{"formula": "monoclinic Nb2W2Mo3", "sg": "#12", "case": "(001) surface, 21.1 Å film", "xc": "r²SCAN", "average DOS within approximately ±0.2 eV of the Fermi level [states/eV per atom]": 0.591}
{"formula": "cubic Hf3Si", "sg": "#221", "case": "(111) surface, 9.7 Å film", "xc": "GAM", "average DOS within approximately ±0.2 eV of the Fermi level [states/eV per atom]": 1.064}